DFT results

compound, symmetry, functional, remark, net spin moment [μB/atom]
CdCu2SiSe2S2, C2, r2SCAN+rVV10, -, 0.00
GaSm3C, Pnma, r²SCAN, 4f moments left out, 0.00
Lu3SbO7, Cmcm, HSEsol, -, 0.00
CoNbB2, Pnma, r²SCAN, -, 0.00
Ir6ScSi4, P-6m2, r²SCAN, -, 0.00
InMo3Se3, P63/m, r²SCAN, -, 0.00
SnCuHo3S7, P6_3, HSE, 4f moments left out, 0.00
Sc7BiAg8Cs16Br48, Fm-3m, HSEsol, -, 0.00